DFT results

Formula  Symmetry  System  Theory  Remark  Magnetic moment [μB per atom]
MgNi5  Cmmm  (100) surface, 10.7 Å film  PBEsol  -  0.38
TaNbCrFe intermetallic  P4mm  (110) surface, 4.3 Å film  HSE06  -  0.80
Co₈Au intermetallic  I4/mmm  (001) surface, 3.5 Å film  r²SCAN  -  1.73
RbNiBr3  P63/mmc  (10-10) surface, 12.5 Å film  HSE06  not the ground state  0.40
ZrTiAg intermetallic  -  slab model of the (100) surface, about 9 Å thick, with Hg for the outermost Ag  HSE06  -  0.11
silver lead manganese chloride (Ag₂PbMnCl₆)  R3̄  -  PBEsol+SOC  -  0.50
titanium rhodium nickel antimonide (Ti₂RhNiSb₂)  R3m  (112̄0) surface, 4.2 Å film  PBEsol+SOC  -  0.17
MnIrCoAl intermetallic  F4̄3m  (110) surface, 4.1 Å film  PBEsol  doubtful  0.94